Computed values

At the r2SCAN0 level, CsMgBeCl5 (space group P1) shows an E_mix (ref. CsBe2Cl5 and CsMg2Cl5, both C2) of -3.581 meV per atom.